DFT results

Crystal; Space group; Theory; Result
V2ReN3; P-6m2; DFT (r2SCAN); bulk modulus B 374 GPa
SrLaInS4; P21; hybrid DFT (HSE06); "theoretical min. direct gap 2.93 eV; theoretical band gap in the presence of spin-orbit coupling 2.90 eV"
BiTa7V7ReO40; P1; r²SCANh; crystal density 4.90 g/cm^3
RbMgAs (001) surface; P4/nmm; HSE06, as a correction to r²SCAN+rVV10; "E_vac − E_VBM (HSE06) 1.94 eV; EA (HSE06, most stable surface) 0.07 eV"